Calculations on a 4H SiC(11-20)/monoclinic Nb2O5(100) stack with r²SCAN+rVV10 yield an ideal work of separation of 2.57 J/m2, a shortest interfacial contact distance of 1.67 Å and an interfacial dipole shift of -0.162 eV.
With r²SCAN+rVV10, we obtain for a tetragonal TiAl3(001)/orthorhombic BaB2Se6(001) stack a shortest interfacial contact distance of 2.40 Å and an interfacial dipole shift of -0.117 eV.
With HSE06 + spin-orbit coupling, we obtain for GaAs0.0625Sb0.9375/In0.75Ga0.25As on InP(001) a band offset CBM(In0.75Ga0.25As) − CBM(GaAs0.0625Sb0.9375) of -0.958 eV, a band offset VBM(GaAs0.0625Sb0.9375) − VBM(In0.75Ga0.25As) of 0.719 eV, a computed band gap E_g of GaAs0.0625Sb0.9375 of 0.688 eV and a computed band gap E_g of In0.75Ga0.25As of 0.448 eV.
Calculations on a trigonal CaI2(0001)/tetragonal Ga2Te5(101) stack, lattice match 2 with r²SCAN+rVV10 yield an ideal work of separation of 0.152 J/m2, a shortest interfacial contact distance of 3.74 Å and an interfacial dipole shift of -0.118 eV.
Calculations on a bcc K(100)/orthorhombic Bi2GeO5(100) stack with r²SCAN+rVV10 (remark: this method failed a lab check: work of separation) yield an ideal work of separation of 0.956 J/m2.
Calculations on an orthorhombic intermetallic CoNi(111) slab in Pmma with PBEsol yield a surface formation energy of 2.66 J/m2.
With r²SCAN+rVV10, we obtain for B33 NiHf in Cmcm (partner: GaN(10-10), face: (0 0 1)) an adhesion energy per unit area on GaN(10−10) at the r²SCAN+rVV10 level of 3.68 J/m2, an adhesion-to-cohesion ratio for contact with GaN(10−10) at the r²SCAN-rVV10 level of 0.73 and an excess energy per unit area of the interface with GaN(10−10) (r²SCAN with rVV10 nonlocal correlation) of 0.91 J/m2.
With r²SCAN+rVV10, we obtain for a fcc Co(111)/antifluorite K2Te(111) stack a shortest interfacial contact distance of 2.56 Å and an interfacial dipole shift of 3.89 eV.